First-principles data

Q: What does rev-vdW-DF2 give for Ir(CH3C(O)CHC(CH2)O)(acac)2 adsorbed on Al/Ir-terminated IrAl(110) (acac: acetylacetonate)?
A: The d_max(C-O) within the adsorbate is 1.43 angstrom and the d_max(Ir-O) within the adsorbate is 2.04 angstrom.

Q: What does rev-vdW-DF2 give for AlH(acac) adsorbed on Al-terminated RuAl(100) (acac: acetylacetonate)?
A: The d_max(C-O) within the adsorbate is 1.49 angstrom and the r(Al–H) within the adsorbate is 1.60 angstrom.

Q: What does rev-vdW-DF2 give for Mo(CO)5 adsorbed on Si-terminated hexagonal MoSi2(10-11) (remark: the surface itself rearranges)?
A: The d_max(C-O) within the adsorbate is 1.52 angstrom.

Task: estimate the rev-vdW-DF2 result for adsorbed SiClOC(CH3)(CHC(CH3)(O)) on CoSi(100) with Co/Si termination.
Answer: d_max(C-O) within the adsorbate 1.41 angstrom, r(O–Si) within the adsorbate 1.66 angstrom and r(Si–Cl) within the adsorbate 2.15 angstrom

Q: What does rev-vdW-DF2 give for Co(CH2CHCH)(CO)3 on Al/Co-terminated CoAl(110) (remark: the program warned about an electronic state; some starts fell apart, so it may be short-lived)?
A: The d_max(C-O) within the adsorbate is 1.19 angstrom.

Task: estimate the rev-vdW-DF2 result for Rh(C2H4)2(acac) adsorbed on Rh(211) precovered with 11.2 B per nm² (1.78 nm² cell, acac: acetylacetonate).
Answer: d_max(C-O) within the adsorbate 1.38 angstrom

Task: estimate the rev-vdW-DF2 result for MoO2(acac)2 adsorbed on Mo(111) (acac: acetylacetonate) (remark: some starts fell apart, so it may be short-lived).
Answer: d_max(C-O) within the adsorbate 1.41 angstrom and d_max(Mo-O) within the adsorbate 2.27 angstrom

Task: estimate the rev-vdW-DF2 result for surface-bound Al(2,4-pentanedionate)Cl2 on RhAl (110), Al/Rh-terminated (acac: acetylacetonate).
Answer: d_max(C-O) within the adsorbate 1.48 angstrom and d_max(Al-Cl) within the adsorbate 2.15 angstrom

Task: estimate the rev-vdW-DF2 result for Ru(tmm)(CO)3 adsorbed on Ru(0001) (tmm: trimethylenemethane) (remark: some starts fell apart, so it may be short-lived).
Answer: d_max(C-O) within the adsorbate 1.21 angstrom

Task: estimate the rev-vdW-DF2 result for Al(acac)I2 adsorbed on Al-terminated θ-CuAl2(001) (acac: acetylacetonate) (remark: an adsorbate has partly split).
Answer: d_max(C-O) within the adsorbate 1.49 angstrom and d_max(Al-I) within the adsorbate 3.20 angstrom

Q: What does rev-vdW-DF2 give for SiHOC(CH3)(CHC(CH3)(O)) adsorbed on Si-terminated CoSi2(111)?
A: The d_max(C-O) within the adsorbate is 1.45 angstrom, the r(O–Si) within the adsorbate is 1.66 angstrom and the r(Si–H) within the adsorbate is 1.49 angstrom.

Q: What does rev-vdW-DF2 give for Ir(CH2CHCH2)(CO)3 on the (211) surface of iridium (remark: some starts fell apart, so it may be short-lived)?
A: The d_max(C-O) within the adsorbate is 1.18 angstrom.

Q: What does rev-vdW-DF2 give for Ni(CH3N(CH3)CH2C(CH3)O)(dmap) adsorbed on Si-terminated NiSi2(111) (dmap: 1-dimethylamino-2-propoxide)?
A: The d_max(C-O) within the adsorbate is 1.43 angstrom, the r(Ni–N) within the adsorbate is 2.08 angstrom, the d_max(C-N) within the adsorbate is 1.51 angstrom and the r(Ni–O) within the adsorbate is 1.92 angstrom.

Task: estimate the rev-vdW-DF2 result for Co(CH2CCH2)(CO)3 on the (0001) surface of cobalt.
Answer: d_max(C-O) within the adsorbate 1.24 angstrom

Task: estimate the rev-vdW-DF2 result for Ru(CH2C(CH)CH2)(CO)3 adsorbed on Ru/Si-terminated CsCl-type RuSi(110).
Answer: d_max(C-O) within the adsorbate 1.18 angstrom

Q: What does rev-vdW-DF2 give for SiH3OC(CH3)(CHC(CH3)(O)) adsorbed on Sc/Si-terminated ScSi(010) (axes c < a < b) (remark: the program warned about an electronic state; a lower, chelated state may have been missed)?
A: The d_max(C-O) within the adsorbate is 1.44 angstrom, the r(O–Si) within the adsorbate is 1.75 angstrom and the d_max(Si-H) within the adsorbate is 1.71 angstrom.